First-principles data

compound	case	theory	remark	weight of the assigned motion in the band [%]
H-terminated Si(100)-(2×1) (one H per dimer atom)	band of the bend of BH bonded to B and Si (the higher in wavenumber of 2 such; one mode per cell) at the reacting site after the step Si-H* + B2H6 → Si-B2H5* + H2, cell area 1.2 nm²	r2SCAN+rVV10	the product may have lower forms	71
hydroxylated α-cristobalite SiO2(101) (single silanols, 4.9 OH/nm²)	band of the bend of OH bonded to Si (2 modes per cell) at the reacting site after the step O-H* + Si(nPr)Cl3 → O-Si(nPr)Cl2* + HCl, cell area 1.6 nm²	r2SCAN+rVV10	the product may have lower forms; less sure, as it couples to atoms that were held	68
β-Si3N4(0001) with 6.0 NH2 and 6.0 NH per nm²	band of the symmetric N-C stretch of CH3 bonded to N (mixed with the rock of CH3 bonded to N; one mode per cell) at the reacting site after the step N-H* + SiMe2(NMe2)2 → N-SiMe2(NMe2)* + HNMe2, 1.5 nm² cell	r2SCAN+rVV10	the product may have lower forms	61
amorphous InGaZnO4 surface carrying 6.9 × 10¹⁴ OH/cm²	band of the bend of OH bonded to Ga and W (the 3rd highest in wavenumber of 3 such; one mode per cell) at the reacting site after the step O-WF5* + H2O → O-WF4(OH)* + HF (earlier: WF6 binds at O-H and loses F as HF), cell area 1.2 nm²	r2SCAN+rVV10	one small patch, and a learned potential made the glass; the product may have lower forms	66